Simulation summary

monoclinic Rb6AlSb3 (rubidium aluminum antimonide) (P21/m)
functional: DFT-r2SCAN
remark: The slope is steeper than 3 meV/K, far beyond any that we have tested, so it's doubtful; By 300 K the gap moves by over half of itself, which is too much for a theory of second order
temperature coefficient of the conduction band edge at 300 K (fixed lattice): -2.16 meV/K
fixed-lattice zero-point renormalisation of the conduction band edge: -133 meV
CBM renormalization at 300 K without thermal expansion: -687 meV

orthorhombic BaGa2Se4 (barium gallium selenide) (Cccm)
functional: DFT-r2SCAN
fixed-lattice dE_VBM/dT at 300 K: 0.37 meV/K
VBM ZPR (fixed lattice): 61 meV
valence band edge shift at 300 K (fixed lattice): 143 meV

CuBSeS (Cc)
functional: DFT-r2SCAN
temperature coefficient of the conduction band edge at 300 K (fixed lattice): -0.19 meV/K
fixed-lattice zero-point renormalisation of the conduction band edge: -66 meV
CBM renormalization at 300 K without thermal expansion: -99 meV

hexagonal La3CuSnSe7 (lanthanum copper tin selenide) (P63)
functional: DFT-r2SCAN
temperature coefficient of the conduction band edge at 300 K (fixed lattice): -0.46 meV/K
fixed-lattice zero-point renormalisation of the conduction band edge: -67 meV
CBM renormalization at 300 K without thermal expansion: -165 meV

monoclinic VOF3 (P21/c)
functional: DFT-r2SCAN
fixed-lattice dE_VBM/dT at 300 K: 0.74 meV/K
VBM ZPR (fixed lattice): 487 meV
valence band edge shift at 300 K (fixed lattice): 634 meV

orthorhombic Sr2BN2F (Pnma)
functional: DFT-r2SCAN
fixed-lattice dE_VBM/dT at 300 K: 0.42 meV/K
VBM ZPR (fixed lattice): 200 meV
valence band edge shift at 300 K (fixed lattice): 273 meV

diamond cubic Si
functional: DFT-r2SCAN
fixed-lattice dE_VBM/dT at 300 K: 0.13 meV/K
VBM ZPR (fixed lattice): 37 meV
valence band edge shift at 300 K (fixed lattice): 60 meV

orthorhombic MgSiN2
functional: DFT-r2SCAN
temperature coefficient of the conduction band edge at 300 K (fixed lattice): -0.26 meV/K
fixed-lattice zero-point renormalisation of the conduction band edge: -190 meV
CBM renormalization at 300 K without thermal expansion: -227 meV

Cu2BeSiS4 (I-42m)
functional: DFT-r2SCAN
fixed-lattice dE_VBM/dT at 300 K: 0.00 meV/K
VBM ZPR (fixed lattice): 33 meV
valence band edge shift at 300 K (fixed lattice): 27 meV

GeSiO4 (P3121)
functional: DFT-r2SCAN
temperature coefficient of the conduction band edge at 300 K (fixed lattice): -0.52 meV/K
fixed-lattice zero-point renormalisation of the conduction band edge: -248 meV
CBM renormalization at 300 K without thermal expansion: -342 meV

CuPt-ordered GaAlAs2 (R3m)
functional: DFT-r2SCAN
fixed-lattice dE_VBM/dT at 300 K: 0.18 meV/K
VBM ZPR (fixed lattice): 30 meV
valence band edge shift at 300 K (fixed lattice): 67 meV

zinc-blende InP
functional: DFT-r2SCAN
fixed-lattice dE_VBM/dT at 300 K: 0.15 meV/K
VBM ZPR (fixed lattice): 26 meV
valence band edge shift at 300 K (fixed lattice): 57 meV